## trigonal CsNaHgF6 (space group #149)
WC results
density of states within about 0.2 eV of the Fermi level: 1.208 states/eV per atom